DFT results

[r2SCAN+rVV10] Hf0.5Zr0.5O2:Ce (Pca2₁, Ce on 6.25% of cation sites), (001) epitaxial film, biaxial strain of -1%, alloy modelled by one Hf15Zr15Ce2O64 SQS, spatially uniform switching via a tetragonal structure (remark: not checked against measurements): energy barrier to polarisation reversal, ΔE_b = 52.4 meV per formula unit, energy of the switched state relative to the initial state, with the dopant sites unchanged = 2.8 meV per formula unit, P_s = ΔP/2 along the c axis = 54.4 μC cm⁻²
[RPBE ΔSCF on r2SCAN+rVV10 geometries] clean RuAl(110) surface, surface Al atom (bonded to 6 Ru and 2 Al, and to Nb of the adsorbate; 0.3 Å below the adsorbate-free surface's top heavy atom) beside intact adsorbed NbCl5, adsorbate coverage of 1.00 per nm² (remark: its lab check passed, but had no case like this; its calibration, in a metal, may not carry over; at best metastable, as a reacted form is lower): Al 2p3/2 BE (vs. E_F, one-point calibration to experiment) = 71.46 eV
[r2SCAN] reduced-density amorphous InGaZnO4 (ρ = 4.75 g cm⁻³), Zn atom (bonded to 4 O; 3.31 Å from the defect) at interstitial H (charge +1; as a hydroxyl; nearest metals Ga at 2.4 Å, In at 2.6 Å, Zn at 2.8 Å, Ga at 3.2 Å and Zn at 3.3 Å) (remark: such values missed their lab check; a learned potential made the glass): ⁶⁷Zn NMR quadrupolar coupling parameter C_Q = 20.4 MHz, quadrupolar asymmetry parameter η_Q = 0.78
[LDA] Ga and Lu co-doped wurtzite AlN (16.7% and 16.7% of cation sites, respectively), fully relaxed, single Al32Ga8Lu8N48 SQS: √(C_33^D/ρ) = 7.69 km/s
[r2SCAN+rVV10//rev-vdW-DF2] an adlayer of CH3O on Si-terminated C54-TiSi2(111), 1.36 nm² cell (remark: not checked against measurements; the surface itself rearranges): adsorbate formation energy, averaged over all adsorbates at 2.9/nm², with respect to CH4(g), H2O(g) and H2(g) = 0.01 eV, adsorbate formation energy, averaged over all adsorbates at 5.9/nm², with respect to CH4(g), H2O(g) and H2(g) = 0.03 eV, adsorbate formation energy, averaged over all adsorbates at 7.3/nm², with respect to CH4(g), H2O(g) and H2(g) = 0.06 eV, adsorbate formation energy, averaged over all adsorbates at 8.1/nm², with respect to CH4(g), H2O(g) and H2(g) = 0.09 eV, adsorbate formation energy, averaged over all adsorbates at 8.8/nm², with respect to CH4(g), H2O(g) and H2(g) = 0.12 eV
[r2SCAN] dinickel silicide (Ni2Si) (space group #62), O_i defect, O at its preferred site, with 2 Si and 4 Ni in its coordination shell: partial charge on oxygen from Bader analysis = -1.57 e, O Bader volume = 9.0 Å³
[DLPNO-CCSD(T)/CBS//B3LYP-D4 plus ωB97M-V/SMD solvation] HF2⁻ attack on Si(OH)3-H in water leading to Si–H cleavage, 3 extra explicit H2O, [etchant] = 1 M, associative pathway (remark: this method missed its lab check; the change with temperature is unreliable): lg(k/s⁻¹) per bond from Eyring theory at 80 °C and c(etchant) = 1 mol/L = 2.3
[one-shot HSE06 on r2SCAN+rVV10 orbitals and geometries] vacuum-separated ZrO2 (101) slab containing 8 cation planes and constructed from the non-centrosymmetric orthorhombic structure (space group Pca2_1), polar along c, each face carrying 1 NH3 per 37 Å² surface cell (remark: this method missed its lab check; it may have no barrier to the lower form; sensitive to the arrangement of H; only metastable; the k-mesh can miss a band edge): ionization energy (IE) from the bulk VBM at the face with positive polarization charge = 6.85 eV, bulk-based ionization potential (IP) of the negative polar face = 8.12 eV
[HSE06 on r2SCAN geometries] amorphous In-Ga-Zn oxide (In:Ga:Zn = 5:1:3), In atom (bonded to 6 O at 2.09 to 2.26 Å), defect-free, quenched sample 1 (remark: such values missed their lab check, which had only other elements; a learned potential made the glass): indium-115 quadrupolar coupling C_Q = 118 MHz
[B2GP-PLYP-D3(BJ)//ωB97X-D3(BJ)] gas-phase dissociation CF2=CFCH=CH2 → CH2CHCFCF + F, parent molecule: 1,1,2-trifluoro-1,3-butadiene (remark: not checked against measurements): bond strength (BDE, 0 K) = 5.48 eV
[rev-vdW-DF2//r2SCAN+rVV10] otherwise clean Si(001)-2×1 under −1.5% in-plane strain, reaction PH2* → PH* + H* (decomposition of an adsorbed fragment; the group's H moves to a surface Si atom that is two bonds from its site, and its P atom bonds to a surface Si atom that is two bonds from its site) at the two atoms of one dimer (Si-PH2 and Si-H), surface supercell of 2.29 nm² (remark: r2SCAN+rVV10 missed its lab check on barriers; a bare dimer is flat rather than buckled in some state): activation energy barrier (E_a) = 0.98 eV, reverse reaction barrier = 1.09 eV
[r2SCAN+rVV10] one Hf atom on free-standing monolayer 1H-MoS2 with a vacancy of one Mo and all its six S neighbours, where it lands: atoms-in-molecules (AIM) charge on Hf = 1.71 e, Hirshfeld atomic spin moment, Hf = 0.01 μ_B, M_tot = 2 μ_B, nearest-neighbor Hf–S distance = 2.58 angstrom, nearest-neighbor Hf–Mo distance = 3.06 angstrom
[r2SCAN] interstitial Y in organosilicate glass (SiCOH) with a CH3/Si ratio of 2/3, total cell charge +1, mean over cells of the lowest-energy site (remark: this method missed its lab check; the glass is a bond-switching model): nearest-neighbor distance of Y = 2.03 angstrom
[HSE06 (partly with r2SCAN force constants) + T-matrix and Boltzmann transport] wurtzite AlN (space group P63mc), Sr on Al's site, charge -1, no free-carrier scattering, 1e20 defects/cm³, averaged over directions (remark: the same calculation in r2SCAN missed its lab check on dopants that give free carriers): lattice thermal conductivity κ_L at 300 K in the mass-only approximation for defect scattering = 165 W m⁻¹ K⁻¹
[ωB97X-D3(BJ)] transition-state structure for vapor-phase formation of Mo(CH2SiH2CH2SiH2F)F5 from MoF6 and cyclo-(CH2SiH2CH2SiH2), singlet path; second reactant: a molecular model of a carbosilane ring of two Si; surface modeled: a low-k organosilicate: length of the Mo-F bond being cleaved = 2.00 angstrom, Mayer bond order (MBO) of the Mo–F bond being broken = 0.59, length of the Si-C bond being cleaved = 2.06 angstrom, Mayer bond order (MBO) of the Si–C bond being broken = 0.64, forming Mo–C bond length = 2.36 angstrom, Mayer bond order of the forming Mo-C bond = 0.70
[ωB97M-V/SMD//B3LYP-D4 with no outer waters] aqueous species CrCl(H2O)5²⁺, geometry: octahedral, multiplicity: 4: Cr–Cl Wiberg bond index = 0.66, minimum chromium–water Wiberg bond index = 0.29, WBI_max(Cr–OH₂) = 0.35